DFT results

## Ru5Rh7 (P2/m), neutral Rh vacancy (next to 10 Rh and 2 Ru), 24-atom cell, Ru-rich
r2SCAN+rVV10 results
ΔE_f: 2.32 eV

## Mg-Y-Cu compound Mg₃Y₂Cu (R3̄m, no. 166), neutral yttrium-site vacancy (VY), relative to the pure elements, supercell of 24 atoms
SOGGA11 results
ΔE_f: 1.19 eV

## iron cobalt arsenide FeCoAs₄ (P2/m, no. 10), neutral arsenic-site vacancy (VAs) (next to 1 As, 2 Co and 1 Fe), relative to the pure elements, supercell of 24 atoms
r2SCAN results
remark: doubtful: it includes the strain energy of another functional's geometry
ΔE_f: 2.80 eV

## ordered HfSe₁.₅Te₀.₅ (Cm, no. 8), neutral copper interstitial (Cuᵢ), relative to the pure elements, supercell of 36 atoms
PET-OMAD-S+D3(BJ) (machine-learned potential) results
ΔE_f: 0.37 eV

## cesium barium thorium sulfide Cs₂BaThS₄ (P2/m, no. 10), neutral cesium-site vacancy (VCs) (site 1 of 2), relative to the pure elements, supercell of 32 atoms
r2SCAN results
ΔE_f: 3.44 eV

## copper gallium aluminum oxide CuGa₄AlO₈ (F4̄3m, no. 216), neutral aluminum-on-gallium antisite (AlGa), relative to the pure elements, supercell of 28 atoms
HSE06 results
remark: doubtful: it includes the strain energy of another functional's geometry
ΔE_f: -2.97 eV

## niobium telluride Nb₅Te (Cmmm, no. 65), neutral niobium-site vacancy (VNb) (site 3 of 3), in the niobium-rich limit, using a cell of 24 atoms
r2SCAN results
ΔE_f: 2.88 eV

## tantalum cobalt phosphide Ta₄CoP (P4/mcc, no. 124), neutral hydrogen interstitial (Hᵢ), relative to the pure elements, supercell of 24 atoms
BEEF-vdW results
remark: doubtful: it includes the strain energy of another functional's geometry
ΔE_f: 0.29 eV

## titanium aluminum arsenide Ti₆AlAs₂ (P31m, no. 157), neutral titanium-site vacancy (VTi) (11-fold site), relative to the pure elements, supercell of 27 atoms
HSE06 results
remark: doubtful: it includes the strain energy of another functional's geometry
ΔE_f: 1.50 eV

## strontium bismuth arsenide SrBiAs (Cmcm, no. 63), neutral bismuth-site vacancy (VBi), relative to the pure elements, supercell of 30 atoms
LDA results
remark: doubtful: it includes the strain energy of another functional's geometry
ΔE_f: 0.97 eV

## Sn₂Sb₂Se₅ (P3̄m1, no. 164), neutral selenium-on-antimony antisite (SeSb), relative to the pure elements, supercell of 36 atoms
HSE06 results
remark: doubtful: it includes the strain energy of another functional's geometry
ΔE_f: 1.20 eV

## Hf2Zr2S5Te3 (P1), neutral Te-on-S antisite (site 4 of 5), 24-atom cell, from the pure elements
r2SCAN+D3(BJ) results
ΔE_f: 1.42 eV

## Fe-Pd-Au compound Fe₂Pd₅Au (Pbam, no. 55), neutral palladium-on-gold antisite (PdAu), relative to the pure elements, supercell of 32 atoms
r2SCAN results
ΔE_f: -0.11 eV

## Mo2RuAl5 (P4/mmm), neutral Ru vacancy, 32-atom cell, from the pure elements
TPSS results
remark: doubtful: it includes the strain energy of another functional's geometry
ΔE_f: 0.55 eV

## Nb₂MoCN₂ (P3m1, no. 156), neutral carbon-site vacancy (VC), relative to the pure elements, supercell of 24 atoms
HSE06 results
remark: doubtful: it includes the strain energy of another functional's geometry
ΔE_f: 3.20 eV

## Sr2Ag4SbAs3 (P-4m2), neutral Sr vacancy, 30-atom cell, from the pure elements
SevenNet-l3i5 (machine-learned potential) results
ΔE_f: 3.41 eV

## Y2ScAs2 (P4/mbm), neutral Y vacancy, 30-atom cell, from the pure elements
LDA results
remark: doubtful: it includes the strain energy of another functional's geometry
ΔE_f: 2.81 eV

## Y2Co2Ga (P4/mbm), neutral Ga vacancy, 30-atom cell, from the pure elements
PBEsol results
remark: doubtful: it relaxed to a cell whose proportions differ from the given one's by over 8%
ΔE_f: 2.47 eV

## BaPd2Ag4 (I4/mmm), neutral Ag vacancy, 28-atom cell, from the pure elements
r2SCAN results
ΔE_f: 0.33 eV

## Ti-V compound Ti₂V₁₁ (R3̄m, no. 166), neutral vanadium-site vacancy (v_V) (16-fold site), in the vanadium-rich limit, using a cell of 52 atoms
vdW-DF3-opt1 results
remark: doubtful: it includes the strain energy of another functional's geometry
ΔE_f: 4.59 eV

## RbScS2O8 (P-3), neutral H interstitial, 36-atom cell, from the pure elements
r2SCAN+rVV10 results
ΔE_f: 2.26 eV

## Sc2Mn3Fe (P63/mmc), neutral Mn-on-Fe antisite, 36-atom cell, from the pure elements
HSE06 results
remark: doubtful: it includes the strain energy of another functional's geometry
ΔE_f: 1.12 eV

## Sc-Ir-Pt compound Sc₆Ir₅Pt (Cmmm, no. 65), neutral iridium-site vacancy (VIr) (site 2 of 3), relative to the pure elements, supercell of 36 atoms
r2SCAN+SOC results
remark: doubtful: it includes the strain energy of another functional's geometry
ΔE_f: 1.96 eV

## In2Ga2As3Sb (Pmm2), neutral Ga vacancy (next to 4 As), 32-atom cell, from the pure elements
PBEsol results
remark: doubtful
ΔE_f: 2.44 eV

## Ti-Ta-Ni-Al compound Ti₂TaNi₂Al₅ (P4/mbm, no. 127), neutral aluminum-on-titanium antisite (AlTi), relative to the pure elements, supercell of 40 atoms
r2SCAN results
ΔE_f: 0.61 eV

## strontium lanthanum zirconium oxide SrLa₂ZrO₆ (R3, no. 146), neutral lanthanum-site vacancy (VLa) (site 1 of 2), relative to the pure elements, supercell of 70 atoms
SevenNet-l3i5 (machine-learned potential) results
ΔE_f: 10.20 eV

## magnesium indium manganese sulfide Mg₂In₃MnS₈ (R3̄m, no. 166), neutral magnesium-site vacancy (VMg), relative to the pure elements, supercell of 28 atoms
PBEsol results
ΔE_f: 3.30 eV

## Fe2TlS2 (I4/mmm), neutral S-on-Tl antisite, 25-atom cell, from the pure elements
r2SCAN results
ΔE_f: 0.47 eV

## Sr-Ca-Pd-In compound Sr₂CaPd₄In₃ (P4̄m2, no. 115), neutral indium-site vacancy (VIn) (5-fold site), relative to the pure elements, supercell of 30 atoms
HSE06 results
remark: doubtful: it includes the strain energy of another functional's geometry
ΔE_f: 1.36 eV

## Li-Tl compound Li₃Tl (Fm3̄m, no. 225), neutral lithium-site vacancy (VLi) (next to 8 Li), in the lithium-rich limit, using a cell of 32 atoms
SevenNet-0 (machine-learned potential) results
ΔE_f: 0.57 eV

## Sn3Ge5Se5Te3 (Pm), neutral Ge vacancy (site 2 of 5), 32-atom cell, from the pure elements
r2SCAN+rVV10 results
remark: doubtful: it includes the strain energy of another functional's geometry
ΔE_f: 1.23 eV

## Hf₈C₃N₃S₂ (P3̄m1, no. 164), neutral carbon-site vacancy (VC) (site 1 of 2), relative to the pure elements, supercell of 48 atoms
HSE06 results
remark: doubtful: it includes the strain energy of another functional's geometry
ΔE_f: 1.35 eV